First-principles data

Task: estimate the DFT-PBEsol result for a two-dimensional crystal of Pt6TeSe10S.
Answer: average nearest-neighbor distance 2.479 Å, height difference Δz between the highest and lowest atoms 2.873 Å, length of lattice vector a 6.413 Å, unit-cell parameter b 11.12 Å, mean S–neighbor distance (3 nearest neighbors) 2.392 Å and mean Te–neighbor distance (3 nearest neighbors) 2.627 Å

Task: estimate the PBE+D3(BJ) result for a two-dimensional crystal of TiSeTe (space group No. 156) (layer count 2).
Answer: average nearest-neighbor distance 2.610 Å, height difference Δz between the highest and lowest atoms 9.577 Å and average interlayer distance d 6.264 Å

Task: estimate the DFT-PBE result for the (10-10) surface of CoZn (space group P6/mmm) (15.5 Å film).
Answer: average nearest-neighbor distance 2.453 Å, film thickness t from the outermost nuclear positions 13.72 Å and shortest interatomic distance d_min 2.394 Å

Q: What does DFT-r2SCAN give for the (010) surface of BaN2 (space group C2/c) (6.5 Å film)?
A: The average nearest-neighbor distance is 1.698 Å, the film thickness t from the outermost nuclear positions is 5.184 Å and the shortest interatomic distance d_min is 1.195 Å.